Computed values

When tetragonal Al4W2Nb3Ti3 (space group I4/mmm) is calculated with MACE-MPA-0 (machine-learned potential), the arithmetic mean of the Voigt and Reuss shear moduli is 59.44 GPa, the Young's modulus E in the Hill approximation is 159.6 GPa, the highest Γ-point phonon frequency of the simulation cell is 304.4 cm-1, the formation energy referenced to the P4/mmm phases of Ti3WAl2 and Nb3WAl2 is -14.39 meV atom⁻¹, the Voigt-Reuss-Hill Poisson ratio ν_VRH is 0.343 and the longitudinal wave velocity of the polycrystalline aggregate is 5.753 km s⁻¹.
We ran HISS+SOC on WRuN2 (space group P3m1) (remark: doubtful: it relaxed to a cell whose proportions differ from the given one's by over 8%) and found that its average volume per atom is 11.5 A^3/atom.
When rhombohedral Zn3CaSeTe3 (space group R3m) (at 4 GPa) is calculated with hybrid DFT (HSE06), the theoretical energy gap is 2.52 eV.
When cubic boron arsenide (space group F-43m) (at 6 GPa) is calculated with DFT (r2SCAN), the total (electronic + ionic) dielectric constant is 9.3.
When ZrSn3S3Se5 (space group P3m1) is calculated with rev-vdW-DF2 (remark: doubtful: it includes the strain energy of another functional's geometry), the heat of formation is -0.63 eV atom⁻¹.
When tetragonal SnHf3Ba4O12 (space group P4/mmm) is calculated with DFT-PBEsol (remark: without LO-TO splitting), the highest optical phonon frequency at Γ is 733 cm-1.
When orthorhombic GaInAl2NSb3 (space group Amm2) is calculated with hybrid DFT (HSE06), the average volume per atom is 27.4 A^3/atom.
When cubic IrMn3 (space group Pm-3n) is calculated with r²SCAN+SOC (remark: not the ground state), the net magnetic moment μ is 3.00 μB/atom.
We ran DFT-PBEsol on orthorhombic CuBaAs2 (space group Cmcm) (-0.5% biaxial strain parallel to (001)) (remark: without LO-TO splitting) and found that its highest optical phonon frequency at Γ is 201 cm-1.
We ran DFT (r2SCAN) on rhombohedral AlV3Zr2 (space group R-3m) and found that its heat of formation is -0.12 eV atom⁻¹.
When tetragonal Pd2CaPSb (space group I4mm) is calculated with r²SCAN+rVV10, the average volume per atom is 19.5 A^3/atom.
We ran DFT-PBEsol on monoclinic ZrHf3N4Se2 (space group Cm) and found that its heat of formation is -1.73 eV atom⁻¹.
When HgScAu2Si2 (space group P-6m2) (+4.5% biaxial strain in the (0001) plane) is calculated with DFT (r2SCAN) (remark: without LO-TO splitting), the highest optical phonon frequency at Γ is 284 cm-1.
When trigonal Ni3IrCo5 (space group P31m) is calculated with r²SCAN+rVV10, the net magnetic moment μ is 1.34 μB/atom.
We ran DFT (LDA) on tetragonal W3HfTa (space group I4mm) and found that its theoretical energy gap is 0.00 eV.
We ran SevenNet-0 (machine-learned potential) on cubic GaRuSr2O6 (space group Fm-3m) (remark: not the ground state) and found that its average volume per atom is 12.4 A^3/atom.
When monoclinic K3Br2ClF6 (space group C2/m) is calculated with DFT (r2SCAN), the average volume per atom is 23.5 A^3/atom.
When SrSi (space group R-3m) (on the lattice of SrAl) is calculated with DFT-PBEsol, the DOS near EF (about ±0.2 eV) is 0.641 states/eV per atom, the ⟨vF⟩ is 5.109 10⁵ m/s, the intraband plasma frequency ωp (isotropic average) is 4.445 eV, the ab-plane unscreened plasma frequency is 5.279 eV, the orientationally averaged ρλ figure of merit is 15.69 10⁻¹⁶ Ω m² and the basal-plane ρλ is 11.46 10⁻¹⁶ Ω m².
When InAlSe3 (space group R32) is calculated with hybrid DFT (HSE06), the theoretical energy gap is 0.92 eV.
We ran DFT (r2SCAN) on In2OTe2 (space group I41md) (remark: doubtful) and found that its directionally averaged hole effective mass (harmonic mean) is 0.256 mₑ.
We ran r²SCANh on orthorhombic manganese(II) sulfide (MnS) (space group Cmc21) (using the MnSe cell parameters) and found that its net magnetic moment μ is 0.00 μB/atom.
When Na2TeBr4I2 (space group C2/m) is calculated with HSEsol, the theoretical Eg (direct) is 2.614 eV.
We ran hybrid DFT (HSE06) on β-beryllia (ε_[100] = +1.5%, uniaxial) and found that its theoretical energy gap is 9.09 eV. In experiments on unstrained BeO (P63mc), the band gap is 10.6 eV.
We ran MS-PBEl on hexagonal Ag3Cu (space group P-6m2) (remark: doubtful) and found that its ⟨vF⟩ is 12.14 10⁵ m/s.